DFT results

| Compound | Case | Functional | Remark | Bond-averaged H-O ICOHP for added H atoms with O coordination number 1 [eV] | Mean ICOBI per H–O bond, added H with 1 O neighbours |
|---|---|---|---|---|---|
| a-SiO2 with free OH groups (restructured, HCl uptake of 1.4 molecules nm⁻²) | A = 1.45 nm² per surface cell | r²SCAN+rVV10 | a rebuilt layer, which a real surface needn't reach; from a provisional projection; one patch of a glass that a learned potential made | -9.30 | 0.78 |